r²SCAN run on Mn4Co2GeSi (P-4m2) finished: plasma frequency = 2.24 eV, rms Fermi velocity = 3.16 ×10⁵ m/s, resistivity times mean free path = 34.7 ×10⁻¹⁶ Ω m², lowest plasma frequency = 2.22 eV, highest plasma frequency = 2.27 eV, resistivity times mean free path along best axis = 34.5 ×10⁻¹⁶ Ω m²
r²SCAN run on Y-Mg-Pt-Al compound Y3Mg3PtAl2 (P-62m, no. 189) finished: plasma frequency = 3.23 eV, rms Fermi velocity = 3.87 ×10⁵ m/s, resistivity times mean free path = 20.1 ×10⁻¹⁶ Ω m², lowest plasma frequency = 2.55 eV, highest plasma frequency = 4.28 eV, resistivity times mean free path along best axis = 12.1 ×10⁻¹⁶ Ω m²
r²SCAN run on barium digermanide (P-3m1, no. 164) finished: plasma frequency = 1.62 eV, rms Fermi velocity = 5.40 ×10⁵ m/s, resistivity times mean free path = 108 ×10⁻¹⁶ Ω m², lowest plasma frequency = 1.03 eV, highest plasma frequency = 1.84 eV, resistivity times mean free path along best axis = 84.9 ×10⁻¹⁶ Ω m²
r2SCAN+U run on IrCuTeO6 (C2/c, no. 15) finished: plasma frequency = 1.33 eV, rms Fermi velocity = 1.53 ×10⁵ m/s, resistivity times mean free path = 47.0 ×10⁻¹⁶ Ω m², lowest plasma frequency = 0.78 eV, highest plasma frequency = 1.56 eV, resistivity times mean free path along best axis = 33.4 ×10⁻¹⁶ Ω m²
r²SCAN run on Zr-Rh-Pd-Cu compound ZrRhPdCu (F-43m, no. 216) finished: plasma frequency = 4.10 eV, rms Fermi velocity = 4.68 ×10⁵ m/s, resistivity times mean free path = 15.1 ×10⁻¹⁶ Ω m²
r²SCAN run on Ni2EuSi2N (I4/mmm, no. 139) finished: plasma frequency = 3.39 eV, rms Fermi velocity = 4.13 ×10⁵ m/s, resistivity times mean free path = 18.4 ×10⁻¹⁶ Ω m², lowest plasma frequency = 2.38 eV, highest plasma frequency = 3.80 eV, resistivity times mean free path along best axis = 15.1 ×10⁻¹⁶ Ω m²
r²SCAN run on Nb-Ni-Rh compound Nb2Ni2Rh (P4/mbm, no. 127) finished: plasma frequency = 3.40 eV, rms Fermi velocity = 3.98 ×10⁵ m/s, resistivity times mean free path = 17.4 ×10⁻¹⁶ Ω m², lowest plasma frequency = 2.90 eV, highest plasma frequency = 4.22 eV, resistivity times mean free path along best axis = 11.0 ×10⁻¹⁶ Ω m²
r²SCAN run on TiPd6Ag (P4/mmm) finished: plasma frequency = 4.45 eV, rms Fermi velocity = 3.66 ×10⁵ m/s, resistivity times mean free path = 10.6 ×10⁻¹⁶ Ω m², lowest plasma frequency = 3.76 eV, highest plasma frequency = 4.76 eV, resistivity times mean free path along best axis = 9.70 ×10⁻¹⁶ Ω m²
r²SCAN run on Eu6AsO12 (R-3, no. 148) finished: plasma frequency = 0.64 eV, rms Fermi velocity = 0.63 ×10⁵ m/s, resistivity times mean free path = 82.1 ×10⁻¹⁶ Ω m², lowest plasma frequency = 0.59 eV, highest plasma frequency = 0.72 eV, resistivity times mean free path along best axis = 70.2 ×10⁻¹⁶ Ω m²
r2SCAN+rVV10 run on GaBa2GeAs (Pmmn, no. 59) finished: plasma frequency = 0.73 eV, rms Fermi velocity = 3.06 ×10⁵ m/s, resistivity times mean free path = 310 ×10⁻¹⁶ Ω m², lowest plasma frequency = 0.33 eV, highest plasma frequency = 0.97 eV, resistivity times mean free path along best axis = 183 ×10⁻¹⁶ Ω m²
r²SCAN run on La-Zn-Al compound La2Zn7Al (P-4m2, no. 115) finished: plasma frequency = 4.40 eV, rms Fermi velocity = 5.01 ×10⁵ m/s, resistivity times mean free path = 13.8 ×10⁻¹⁶ Ω m², lowest plasma frequency = 3.52 eV, highest plasma frequency = 4.77 eV, resistivity times mean free path along best axis = 12.0 ×10⁻¹⁶ Ω m²
r²SCAN run on La6Zn5In (Cmmm) finished: plasma frequency = 3.26 eV, rms Fermi velocity = 3.19 ×10⁵ m/s, resistivity times mean free path = 17.2 ×10⁻¹⁶ Ω m², lowest plasma frequency = 3.17 eV, highest plasma frequency = 3.41 eV, resistivity times mean free path along best axis = 15.0 ×10⁻¹⁶ Ω m²